Simulation summary

ωB97M-V//ωB97X-D3(BJ) gives the gas-phase dissociative ionization e⁻ + AlMe2(NMe2) → AlMe(NMe2)⁺ + CH3 + 2 e⁻ (remark: not checked against measurements) a thermochemical threshold at 0 K of 9.80 eV.

ωB97M-V//ωB97X-D3(BJ) predicts that gas-phase dissociative attachment (e + Ru(CO)3(NH3) → NH3 + Ru(CO)3⁻) (remark: not checked against measurements) has a thermochemical threshold at 0 K of -0.20 eV.